Computed values

compound, space group, case, functional, remark, result
HfZrO4, #65, In_Zr center, DFT-HSE06, a lower state may be missing; a charge may not be stable; not checked against measurements, emission width at 300 K (electron capture at charge 0) 0.74 eV
GeSi3, #115, "Au_Ge center, ordered phase of the alloy", DD-RSH-CAM, this method missed its lab check on levels, emission width at 300 K (hole capture at charge -1) 0.20 eV
ZnTe, #216, N_i center, DD-RSH-CAM, a lower state may be missing; this method missed its lab check on levels, emission width at 300 K (hole capture at charge -1) 0.42 eV
α-AlF3, R-3c, Sn on Al's site, DFT-HSE06, this method missed its lab check on levels, emission width at 300 K (hole capture at charge 0) 0.99 eV
rhombohedral YOF, R-3m, interstitial Mo, DFT-HSE06, a lower state may be missing; this method missed its lab check on levels, emission width at 300 K (hole capture at charge +1) 0.67 eV
monoclinic ZrO2, -, Ir_Zr center, DD-RSH-CAM, -, emission width at 300 K (electron capture at charge 0) 0.65 eV
zinc-blende GeSi, -, Li_Si center, DD-RSH-CAM, -, emission width at 300 K (electron capture at charge 0) 0.19 eV
C, Fd-3m, Mg on C's site, DFT-HSE06, -, emission width at 300 K (hole capture at charge -2) 0.29 eV
Si2ON2, #36, Zn_i center, DD-RSH-CAM, a lower state may be missing; this method missed its lab check on levels, emission width at 300 K (electron capture at charge +2) 0.77 eV
B-Ta2O5, -, Ru_i center, DD-RSH-CAM, a lower state may be missing; this method missed its lab check on levels, emission width at 300 K (hole capture at charge +2) 0.68 eV
Al7BN8, Cm, "Be on B's site, an ordered alloy", DFT-HSE06, not checked against measurements, emission width at 300 K (electron capture at charge 0) 0.71 eV
α-Al2O3, R-3c, Ca on Al's site, DFT-HSE06, a lower state may be missing; a charge may not be stable; not checked against measurements, emission width at 300 K (electron capture at charge 0) 0.92 eV
Si2CN4, #41, In_Si center, DD-RSH-CAM, a lower state may be missing; this method missed its lab check on levels, emission width at 300 K (electron capture at charge 0) 0.83 eV
2H-MoSe2, P63/mmc, interstitial H, DD-RSH-CAM, not checked against measurements, emission width at 300 K (hole capture at charge 0) 0.35 eV
3C-SiC, F-43m, "vanadium (V, which isn't a vacancy) on C's site", DFT-HSE06, this method missed its lab check on levels, emission width at 300 K (hole capture at charge +1) 0.43 eV
YAG (Y3Al5O12), #230, In_Y center, DD-RSH-CAM, a charge may not be stable, emission width at 300 K (electron capture at charge +1) 0.85 eV
monoclinic HfO2, -, K_i center, DFT-HSE06, the carriers may be the host's own; a lower state may be missing; this method missed its lab check on levels, emission width at 300 K (hole capture at charge 0) 0.50 eV
tungstenite (WS2), #194, Br_S center, DFT-HSE06, this method missed its lab check on levels, emission width at 300 K (hole capture at charge 0) 0.29 eV
wurtzite GaN, #186, Rh_Ga center, DD-RSH-CAM, -, emission width at 300 K (electron capture at charge +1) 0.57 eV
BN, F-43m, Cl on N's site, DFT-HSE06, -, emission width at 300 K (hole capture at charge +1) 0.78 eV
tetragonal PbTiO3, -, "H_O center, lattice site of multiplicity 1 and Wyckoff letter b, bonded to 1 Ti, bond lengths averaging 1.76 Å", DD-RSH-CAM, this method missed its lab check on levels, emission width at 300 K (hole capture at charge 0) 0.78 eV
B3 AlSb, -, As_i center, DD-RSH-CAM, a lower state may be missing; a charge may not be stable; this method missed its lab check on levels, emission width at 300 K (electron capture at charge 0) 0.23 eV
wurtzite CdS, -, Zn_i center, DD-RSH-CAM, a lower state may be missing; a charge may not be stable; this method missed its lab check on levels, emission width at 300 K (hole capture at charge +1) 0.46 eV
tetragonal BaTiO3, -, Ge_Ba center, DD-RSH-CAM, the perfect host is probably unstable at 0 K; a charge may not be stable, emission width at 300 K (hole capture at charge +1) 0.74 eV
wurtzite ZnO, -, Zn-site vanadium, DD-RSH-CAM, this method missed its lab check on levels, emission width at 300 K (electron capture at charge +2) 0.81 eV
2H-MoTe2, P63/mmc, Sn on Te's site, DD-RSH-CAM, a charge may not be stable, emission width at 300 K (hole capture at charge -1) 0.29 eV
alpha-BeO, -, As_Be center, DD-RSH-CAM, -, emission width at 300 K (hole capture at charge 0) 0.97 eV
c-BAs, -, F_As center, DFT-HSE06, -, emission width at 300 K (electron capture at charge +1) 0.22 eV
ZnInGaO4, #160, K_In center, DFT-HSE06, may be too deep, emission width at 300 K (electron capture at charge -1) 0.60 eV
rutile TiO2, #136, Na_i center, DD-RSH-CAM, a lower state may be missing; this method missed its lab check on levels, emission width at 300 K (hole capture at charge 0) 0.71 eV
GaAl7N8, #8, "B_N center, at the 4b lattice site of an ordered alloy, surrounded by 3 aluminum and 1 gallium atoms averaging 1.90 Å from the site", DD-RSH-CAM, -, emission width at 300 K (hole capture at charge -1) 0.58 eV
cubic SrTiO3, -, Zr_Sr center, DD-RSH-CAM, -, emission width at 300 K (hole capture at charge +1) 0.74 eV